With r²SCAN+rVV10, we obtain for tetragonal Cd2HgMg2Se5 (No. 119) a volume of 27.6 A^3/atom.
Calculations on orthorhombic SnSrO3 (No. 62) with r²SCAN (on a learned potential's structures, which DFT didn't relax again where its forces were small, with any size correction from that potential's own relaxations) yield a migration energy E_m of Cu_i along the easiest route of 0.933 eV.
With DFT-r2SCAN, we obtain for the (111) surface of Ti3MoRe2 (Cmmm) a vacuum work function of 4.30 eV.
With DFT-r2SCAN, we obtain for orthorhombic PtYGd (No. 62) a theoretical bandgap of 0.00 eV.
Calculations on tetragonal Fe4MnVSi2 (No. 123) with DFT-r2SCAN yield a modulus of rigidity of 120 GPa and a Young's modulus of 293 GPa.
Calculations on cubic CaSiO3 perovskite (Pm-3m) with a fit to the RPA's screening (on r²SCAN's bands) yield an inverse screening length of 1.57 Å⁻¹.
Calculations on orthorhombic As4Se3 (No. 62) with HSE06+D3 yield a theoretical direct gap E_g^dir of 1.76 eV, a theoretical band gap with SOC of 1.73 eV, a crystallographic density D_x of 4.96 g cm⁻³ and an energy relative to competing phases of 55 meV per atom.
With r²SCAN+rVV10, we obtain for rhombohedral SmLi3Cl6 (No. 146) a formation energy of -2.33 eV/atom.
Calculations on orthorhombic HgAuK (No. 62) with DFT-r2SCAN yield a net magnetic moment μ of 0.00 Bohr magnetons per atom.
With r²SCAN+U, we obtain for monoclinic FeNiLiO4 (No. 15) a B_0 of 127 GPa.
Calculations on cubic CuPt7 (No. 225) with DFT-r2SCAN yield a formation energy of -0.08 eV/atom.
Calculations on the (210) surface of SrCu9Si2 (I41/amd) with RPBE yield a H adsorption energy (RPBE) of -0.41 eV.